First-principles data

Pr4C2Cl5 [Immm]
functional: DFT-r2SCAN
formation energy from the elements: -1.87 eV per atom

ZnK2F4 [I4/mmm, No. 139]
functional: DFT-r2SCAN
formation energy from the elements: -2.87 eV per atom

Rh2O2F3 [C2/c, No. 15]
functional: DFT-r2SCAN
formation energy from the elements: -1.46 eV per atom

Lu4Ca3O9 [R3, No. 146]
functional: DFT-r2SCAN
formation energy from the elements: -3.52 eV per atom

double perovskite RuYBa2O6
functional: DFT-r2SCAN
formation energy from the elements: -2.75 eV per atom

Nb3YS6 [P63/mcm, No. 193]
functional: DFT-r2SCAN
formation energy from the elements: -1.64 eV per atom

CdCa2P2 [Cmc21, No. 36]
functional: DFT-r2SCAN
formation energy from the elements: -1.09 eV per atom

LiRb2AsO4 [Cmc21, No. 36]
functional: DFT-r2SCAN
formation energy from the elements: -1.94 eV per atom

FeNbTe3 [P21/m]
functional: r2SCAN+rVV10
formation energy from the elements: -0.36 eV per atom

V2Mg2O7 [C2/c, No. 15]
functional: DFT-r2SCAN
formation energy from the elements: -2.77 eV per atom
experiment: V2Mg2O7 (phase not stated): formation enthalpy = -2836 kJ/mol (298 K)

M-fergusonite NbSmO4
functional: DFT-r2SCAN
formation energy from the elements: -3.44 eV per atom

CdMg5S6 [C2/m, No. 12]
functional: DFT-r2SCAN
formation energy from the elements: -1.51 eV per atom